DFT results

crystal & space group & case & functional & remark & result \\
\hline
KHS & R3m, No. 160 & - & hybrid DFT (HSE06) & - & volume 23.8 Å³ per atom \\
In3BiSe & P21/m & - & PET-OMAD-S (machine-learned potential) & - & volume 29.1 Å³ per atom \\
MgZr$_{2}$N & R3m, No. 160 & neutral missing Mg atom, 28-atom supercell & MGGAC & - & density of states within about 0.4 eV of the Fermi level 0.594 states/eV per atom \\
RaCaScSbO$_{6}$ & F$\bar{4}$3m, No. 216 & - & DFT (r2SCAN) & doubtful: the cell and its end members may not have kept one structure & energy of mixing from Ra2ScSbO6 and Ca2ScSbO6 in the Fm-3m structure 25.34 meV/atom \\
La$_{3}$CuO$_{6}$ & P2/m, No. 10 & - & MACE-MPA-0+D3(BJ) (machine-learned potential) & - & lowest optical phonon at the zone centre (negative if imaginary) 72.99 cm⁻¹ \\
CaIr$_{2}$SiGe & P4/nmm, No. 129 & - & MACE-MPA-0 (machine-learned potential) & - & elastic constant C44 42.25 GPa; Poisson's ratio (Hill average) 0.364; longitudinal speed of sound in a polycrystal 4.484 km/s; transverse speed of sound in a polycrystal 2.075 km/s; elastic Debye temperature 267.4 K \\
NbAu$_{2}$(10$\bar{1}$0) & P6/mmm, No. 191 & 4.0 Å thick film & PBEsol+DMFT & - & largest lasting moment of a d shell in the paramagnet 0.492 μB; largest instantaneous moment of a d shell 1.886 μB; mass enhancement of the quasiparticles 1.284 \\
FeNi$_{5}$ & P4/mmm, No. 123 & - & EAM (force field) & - & lowest optical phonon at the zone centre (negative if imaginary) 122.8 cm⁻¹ \\
MgZnS$_{2}$ & P$\bar{4}$m2, No. 115 & S-site Cl, +1.5% (001) epitaxial strain, dopant fraction 1/16 & SevenNet-l3i5 (machine-learned potential) & - & substitution energy 0.15 eV \\
Sc$_{4}$SiPS$_{2}$(100) & I$\bar{4}$m2, No. 119 & 10.5 Å thick film & HISS & doubtful: it includes the strain energy of another functional's geometry & surface energy 0.77 J/m² \\
ScMnFeB$_{2}$ & I$\bar{4}$m2, No. 119 & neutral N at an interstitial site, 25-atom supercell & DFT (r2SCAN) & - & density of states within about 0.4 eV of the Fermi level 0.455 states/eV per atom; spin polarisation near the Fermi level -0.94 %; net spin moment of the cell 16.55 μB; largest spin moment on one atom 2.086 μB \\
Zr8Cu2FeNi & P422 & - & r²SCAN+rVV10 & - & volume 18.5 Å³ per atom \\